cobalt silicide CoSi<sub>2</sub> (space group Fm-3m), substrate-free layer, 3.07 nm thick, parallel to the (111) plane, 30 atomic layers, both faces Si-terminated and cut 0.77 Å above the next Co layer, 300 K, current along [10-1], by projection on atomic spheres | DFT (r2SCAN) | G<sub>layer</sub>/G<sub>total</sub> (ballistic, layer 7 from the top, Si) 1.0 % | G<sub>layer</sub>/G<sub>total</sub> (ballistic, layer 8 from the top, Co) 7.5 % | G<sub>layer</sub>/G<sub>total</sub> (ballistic, layer 9 from the top, Si) 0.9 % | G<sub>layer</sub>/G<sub>total</sub> (ballistic, layer 10 from the top, Si) 1.0 % | G<sub>layer</sub>/G<sub>total</sub> (ballistic, layer 11 from the top, Co) 7.2 % | G<sub>layer</sub>/G<sub>total</sub> (ballistic, layer 12 from the top, Si) 0.9 %
oxygen vacancy in 1:4:1 amorphous In-Ga-Zn oxide (In:Ga:Zn cation ratio), 174-atom sample no. 1, Fermi level at the conduction band minimum, against ½O2 | hybrid DFT (HSE06) (remark: a learned potential made the glass; not checked against measurements; corrected for the glass's own relaxation; a lower path may be missing) | formation energy of the most stable site plus percolation barrier for migration, charge +2 4.33 eV
N_O defect in a-In-Ga-Zn-O with a cation ratio of In:Ga:Zn = 2:2:1, Fermi level at the conduction band minimum, against ½N2 and ½O2 | HISS (remark: a learned potential made the glass; not checked against measurements, and a related check on crystals missed) | σ(E<sub>f</sub>) over sites, q = +1 0.47 eV | σ(E<sub>f</sub>) over sites, q = -1 0.33 eV
silicon vacancy (V_Si) in the vicinity of the Si(110)-SiO<sub>2</sub> interface, 1.0 Å into the Si from interface 1, at a site bonded to 1 O + 3 Si | TASK (remark: one site in one model; includes a wider rearrangement of the stack; the same calculation in HSE06 missed its lab check) | thermodynamic charge-state transition energy (+1/0) from the top of the silicon valence band 0.02 eV | thermodynamic charge-state transition energy (0/-1) from the top of the silicon valence band 0.77 eV